Calculated properties

K2SrSnTe4 (I-42m) by HISS+SOC -> computed band gap 1.88 eV
NbV2Mn3Al6 (Imm2) by hybrid DFT (HSE06) -> volume 13.0 Å³/atom
HfZrZn2 (P4mm) by PET-OMAD-S (machine-learned potential) (remark: without LO-TO splitting) -> highest zone-center phonon 190 cm-1
InAl3GaPAs4 (Cm) by DFT (r2SCAN) -> hole mass (harmonic mean over directions) 0.252 m_e, highest zone-centre vibration of the computed cell 416.8 cm⁻¹, energy of mixing from InAl4PAs4 and InGa4PAs4 in the Cm structure -0.358 meV/atom
Fe6IrRh2Au3 (C2/m) by hybrid DFT (HSE06) -> magnetic moment 1.94 μB/atom
FeCo3Pt2 (P2/m) by DFT-PBEsol (remark: without LO-TO splitting) -> highest zone-center phonon 282 cm-1
Cs2LiScCl6 (P-3m1), keeping the Cs2LiAlCl6 lattice by hybrid DFT (HSE06) -> computed band gap 5.51 eV
C14 Be2Mo by DFT-PBEsol -> density of states within about 0.4 eV of the Fermi level 0.302 states/eV per atom
LaCl2Br (R-3m) by r2SCAN+D3(BJ) -> computed band gap 3.18 eV
CaCd2Zn2Se5 (R3m) by hybrid DFT (HSE06) -> formation energy -0.99 eV/atom
PdAu5 (Cmmm) by r2SCAN+rVV10 -> formation energy -0.07 eV/atom
Cu2TeF6 (R-3) by DFT (LDA) -> computed smallest direct gap 0.577 eV
Cu2VTeS3 (Cm) by revTPSS -> density of states within about 0.2 eV of the Fermi level 0.558 states/eV per atom
CaLaCuGa (F-43m) by hybrid DFT (HSE06) -> lowest optical phonon at the zone centre (negative if imaginary) 70.52 cm⁻¹
half-Heusler MgPtSb, (110) biaxial strain, ε = +0.5% by DFT (r2SCAN) -> lowest optical phonon at the zone centre (negative if imaginary) 131.4 cm⁻¹
SrIrGe2 (R-3m) by MACE-MPA-0 (machine-learned potential) -> volume 21.8 Å³/atom
AuSn2 (R-3m), +1.5% shear strain between [11-20] and [0001] by hybrid DFT (HSE06) (remark: doubtful) -> energy relative to the unstrained cell 0.272 meV/atom, shear stress 0.248 GPa
YRhAuAg (Pmmm) by DFT-PBEsol -> formation energy -0.56 eV/atom
LaTi2Ga2 (I4/mmm) by PET-OMat-S (machine-learned potential) -> volume 21.4 Å³/atom
Cs2Rb6Te3Se (Fmm2) by DFT-PBEsol -> volume 49.5 Å³/atom
ZrPbTeSe6 (Cm) by DFT (r2SCAN) -> shear modulus (Hill average) 11.53 GPa, Young's modulus (Hill average) 29.14 GPa, highest zone-centre vibration of the computed cell 228.3 cm⁻¹, Poisson's ratio (Hill average) 0.264, longitudinal speed of sound in a polycrystal 2.489 km/s, transverse speed of sound in a polycrystal 1.409 km/s
Nb2RuMo2 (I4/mmm) by HSE03 -> computed band gap 0.00 eV
Rb4HFBr2 (P2/m) by EV93 -> mean electronic relative permittivity 2.395, long-wavelength refractive index (mean over directions) 1.548
Ta4ZrNbC2N4 (Cm) by r2SCAN+SOC -> volume 12.0 Å³/atom
CuAlSe2 (P42/m), (001) biaxial strain, ε = +2.25% by MACE-MPA-0 (machine-learned potential) -> lowest optical phonon at the zone centre (negative if imaginary) 17.38 cm⁻¹
PdIn (Pm-3m), +2% biaxial strain in the (111) plane by M06-SX -> density of states within about 0.2 eV of the Fermi level 0.236 states/eV per atom, mean Fermi velocity 15.20 10⁵ m/s, energy relative to the unstrained cell 6.885 meV/atom, mean in-plane stress, positive in tension 3.799 GPa
Co2SbAsS2 (P21) by DFT (r2SCAN) -> volume 15.5 Å³/atom
CsKNaAu3Bi2 (R3m) by DFT-PBEsol -> hole mass (harmonic mean over directions) 0.111 m_e, shear modulus (Hill average) 10.84 GPa, Young's modulus (Hill average) 27.84 GPa, highest zone-centre vibration of the computed cell 163.5 cm⁻¹, energy of mixing from CsNa2Au3Bi2 and CsK2Au3Bi2 in the R-3m structure 9.141 meV/atom, Poisson's ratio (Hill average) 0.284
V4Mn2Ir5Ru (I4/mmm) by MGGAC -> magnetic moment 1.18 μB/atom
Zr2NiGe (P21/m) by r2SCAN+rVV10 -> formation energy -0.72 eV/atom
rutile MgF2 (P42/mnm), applied [001]–[110] shear of +4.5% by PET-MAD-S 1.6 (machine-learned potential) -> mean lattice thermal conductivity at 300 K 21.15 W/(m K), lattice thermal conductivity across the c axis at 300 K 17.58 W/(m K), lattice thermal conductivity along the c axis at 300 K 28.30 W/(m K), mean lattice thermal conductivity at 300 K with a single isotope of each element 21.48 W/(m K) [observed: unstrained MgF2 (P42/mnm): thermal conductivity = 14.7 W/(m K) (polycrystal, hot-pressed), thermal conductivity = 21 W/(m K) (single crystal, in the basal plane), thermal conductivity = 30 W/(m K) (single crystal, along c)]
Ba4N2FCl (R-3m) by PBEsol0 -> bulk modulus 51 GPa